compound; space group; case; method; remark; result
Sr3Nb2O7; I4/mmm; -; r2SCAN; -; "percent expansion of the a axis for 1% volume expansion 0.32; Δc/c (%) per 1% ΔV/V 0.36"
MgCdZn2O4; I-42m; -; r2SCAN; -; "maximum e_33 over all directions 0.99 C/m²; maximum longitudinal piezoelectric coefficient d_33* 8.7 pC/N; maximum shear piezoelectric coefficient d 15.6 pC/N; magnitude of the hydrostatic piezoelectric strain constant 0.0 pC/N; largest longitudinal open-circuit electric field per unit uniaxial stress 98.2 mV m/N; largest electromechanical coupling k_t² 5.9 %"
PdO2; Pnnm; holes; r2SCAN + SOC; The undoped crystal's own electrons and holes change the coefficient by 10 μV/K or more up to 10²⁰ per cm³ at 600 K and up to 10²¹ at 900 K, and the second set's often at heavier doping and lower temperature too. Those values, of which some even have their sign reversed, hang on the gap, and on giving electrons and holes the same relaxation time. r2SCAN usually makes a gap too narrow. HSE06 gives these bands a gap of 1.41 eV; "S (600 K, doping 1e+18 cm⁻³) -16 uV/K; S (600 K, doping 1e+19 cm⁻³) 187 uV/K; S (600 K, doping 1e+20 cm⁻³) 421 uV/K; S (600 K, doping 1e+21 cm⁻³) 259 uV/K"
TiNiIr; P6_3/mmc; -; PBEsol + SOC; -; "unscreened plasma frequency 3.9 eV; ⟨v_F²⟩^(1/2) 0.35 ×10⁶ m/s; ħω_ln 19 meV; root-mean-square phonon energy ħω_2 weighted by electron–phonon coupling 22 meV; product λ⟨ω²⟩ of electron-phonon coupling strength and mean-square phonon energy 160 meV²; phonon energy at 50% of the integrated e-ph coupling strength λ 19 meV"